Calculated properties

When TaSe$_5$ [#63] is calculated with r2SCAN+rVV10, the total magnetic moment per atom is 0.00 Bohr magnetons per atom.
We ran DFT (PBEsol) on the (211) surface of Pt7Ge [Fm-3m] and found that its surface energy per unit area is 1.86 J/m^2.
We ran an estimate of Ce³⁺'s light (r2SCAN+U ΔSCF and a learned potential's force constants, scaled to measurement) on BaPO3F [P21/c] and found that its predicted energy of the 5d–4f luminescence of Ce³⁺ is 4.07 eV.
We ran DFT (r2SCAN) on Rb$_2$PaF$_7$ [#15] and found that its total magnetic moment per atom is 0.00 Bohr magnetons per atom.